Simulation summary

Formula  Case  Theory  Remark  Enthalpy at 298 K with respect to the infinitely separated reactants [kJ/mol]
reactant complex of the gas-phase abstraction Hf(N(CH3)2)4 + H → Hf(CH3NCH2)(N(CH3)2)3 + H2  total electron spin 1/2  PW6B95-D3(BJ)//ωB97X-D3(BJ)  not checked against measurements  -46.5
reactant-side complex (gas-phase addition, WOF4 + N2H4 → W(NH2NH)(OH)F4)  singlet state  PBE0-D3(BJ)//ωB97X-D3(BJ)  not checked against measurements  -76.9
reactant complex of the gas-phase ligand exchange ZnCl2 + SiH3N(CH3)2 → Zn(N(CH3)2)Cl + SiH3Cl  singlet state  PBE0-D3(BJ)//ωB97X-D3(BJ)  not checked against measurements  -88.5
the reactant complex of the gas-phase reaction MoH2Cp2 + C6H5OH → MoH(OC6H5)Cp2 + H2  singlet; second reactant: a molecular model of a phenolic hydroxyl; surface modeled: an oxidised carbon mask, or a resist  PW6B95-D3(BJ)//ωB97X-D3(BJ)  not checked against measurements  -35.4
product complex of the gas-phase abstraction WH2Cp2 + OH → WHCp2 + H2O  total electron spin 1/2  ωB97M-V//ωB97X-D3(BJ)  not checked against measurements; strong spin-orbit coupling is left out  -210.9
the reactant complex of the gas-phase reaction CH3C(O)OH + Si(NH2)(OSiH3)3 → NH3 + Si(OSiH3)3(OC(O)(CH3))  singlet; second reactant: a molecular model of an amino group on oxide; surface modeled: silicon oxynitride  PW6B95-D3(BJ)//ωB97X-D3(BJ)  not checked against measurements  -44.6
reactant complex of the gas-phase protolysis IrCp(CO)2 + HCOOH → Ir(HCOO)(CO)2 + CpH  singlet state  PBE0-D3(BJ)//ωB97X-D3(BJ)  not checked against measurements  -34.6
intermediate in the gas-phase exchange of ligands between MoO2F2 and AlI3 to give MoO2FI and AlFI2  singlet, with both the reactant and the product bonds  PW6B95-D3(BJ)//ωB97X-D3(BJ)  not checked against measurements  -102.2